Simulation summary

We ran r2SCAN+rVV10 on one Ca atom on free-standing monolayer 1H-MoTe2 with O in place of one Te of the upper face (where it lands from below) and found that its electrons lost by Ca according to Bader charge analysis is 1.44 e and its shortest Ca–Te interatomic distance is 2.91 angstrom. When Ca on Al's site next to Ge on Al's site in wurtzite AlN [P63mc] (charge 0, atom: Ca with 4 N at 2.18 to 2.24 Å, part of the defect) is calculated with DFT (r2SCAN), the ground-state Bader charge of Ca is 1.40 e. When Ca migration by the vacancy mechanism in Ni2Si [Pnma] (on Ni's site, paired with a vacancy of Ni, axes b < a < c) is calculated with DFT (r2SCAN), the QTAIM charge of Ca in the ground-state configuration is 1.18 e, the Ca magnetic moment in the lowest-energy configuration is 0 μB, the relaxation volume Ω<sub>rel</sub> of the lowest-energy state is 10.2 Å^3, the shortest Ca-Ni distance in the lowest-energy state is 2.63 angstrom and the shortest Ca-Si distance in the lowest-energy state is 2.65 angstrom. We ran r2SCAN+rVV10 on single Ca atom on free-standing monolayer 1H-MoSe<sub>2</sub> with one Se of the top layer substituted by O (adsorption site on approach from below) and found that its electrons lost by Ca according to Bader charge analysis is 1.11 e, its atomic moment of calcium by Hirshfeld analysis is 0.56 μB, its total spin magnetic moment is 2 μB and its shortest Ca–Se interatomic distance is 2.83 angstrom. We ran DFT (r2SCAN) on the point defect Ca<sub>Ru</sub> in ruthenium monosilicide (RuSi) [Pm-3m, #221] and found that its QTAIM atomic charge q(Ca) is 1.09 e, its magnetic moment on the Ca atom is 0 μB, its defect relaxation volume is 12.6 Å^3, its d<sub>min</sub>(Ca-Si) is 2.67 angstrom and its d<sub>min</sub>(Ca-Ru) is 2.94 angstrom.